Calculated properties

formula & system & functional & remark & net growth per cycle (GPC) of Mo at 300 °C [atoms/nm²] & net growth per cycle (GPC) of Mo at 400 °C [atoms/nm²] \\
\hline
thermal (plasma-free) ALD of Mo on Mo(321), MoCl4 + O2 chemistry & doses: 10 Pa for 2 s then 100 Pa for 10 s, with 5 s purges & a mean-field microkinetic model on optB88-vdW//rev-vdW-DF2 (worse than guessing on published processes) & this model missed its lab check; every site acts as a step edge in the model; saturation is unsure, as dense layers rebuild the surface; no growth of Mo; that may be false, as this functional puts deposition too far uphill & 0.00 & -0.12 \\